| crystal | symmetry | system | functional | E_form [eV] |
|---|---|---|---|---|
| Sc4In2AlN7 | Imm2 | neutral In-on-Sc antisite (site 4 of 4), 28-atom cell, from the pure elements | PET-OMAD-S (machine-learned potential) | 4.79 |